Calculated properties

HSE06 hybrid DFT run on orthorhombic AlNb2C2 (Immm, No. 71), at the lattice parameters of ZrNb2C2 finished: frequency of the lowest Γ-point optical mode (negative values denote imaginary frequencies) = 96.14 1/cm
r2SCAN meta-GGA run on Au3NbTe4 (P-43m) finished: frequency of the lowest Γ-point optical mode (negative values denote imaginary frequencies) = 36.08 1/cm, mean high-frequency relative permittivity = 9.703, polarization-averaged long-wavelength refractive index = 3.115, birefringence (n_e − n_o) = 0.000
SevenNet-0 (machine-learned potential) run on La2TlO4F (C2/m) finished: frequency of the lowest Γ-point optical mode (negative values denote imaginary frequencies) = 59.52 1/cm
DFT (PBEsol) run on Lu2Zr2S7 (Fd-3m) finished: frequency of the lowest Γ-point optical mode (negative values denote imaginary frequencies) = -96.05 1/cm
r2SCAN meta-GGA run on monoclinic ordered Sc0.4In0.2Ga0.4N (C2/m, No. 12) finished: frequency of the lowest Γ-point optical mode (negative values denote imaginary frequencies) = 35.63 1/cm
r2SCAN meta-GGA run on orthorhombic CaLaPdZn2 (Imm2, No. 44) finished: frequency of the lowest Γ-point optical mode (negative values denote imaginary frequencies) = 72.57 1/cm
EAM (force field) run on beta-nickel monoaluminide, under uniaxial strain of +2% in the [110] direction, other dimensions fixed finished: frequency of the lowest Γ-point optical mode (negative values denote imaginary frequencies) = 302.5 1/cm
DFT (PBEsol) run on trigonal ScAgS2 (P3m1, No. 156) finished: frequency of the lowest Γ-point optical mode (negative values denote imaginary frequencies) = 59.76 1/cm, mean high-frequency relative permittivity = 8.908, polarization-averaged long-wavelength refractive index = 2.985
HSE06 hybrid DFT run on Zr5Ta (P-62m) finished: frequency of the lowest Γ-point optical mode (negative values denote imaginary frequencies) = 88.56 1/cm
DFT (PBEsol) run on Ba2Rh2Si3Ge3 (C2), -0.75% uniaxial strain along [001] finished: frequency of the lowest Γ-point optical mode (negative values denote imaginary frequencies) = 86.35 1/cm
LDA+SOC run on cubic ordered Ba0.25Sr0.75O (Pm-3m, No. 221), (001) in-plane biaxial strain of +1% finished: frequency of the lowest Γ-point optical mode (negative values denote imaginary frequencies) = 53.42 1/cm
PET-OMAD-S (machine-learned potential) run on hexagonal ZnAl3 (P-6m2, No. 187) finished: frequency of the lowest Γ-point optical mode (negative values denote imaginary frequencies) = 35.09 1/cm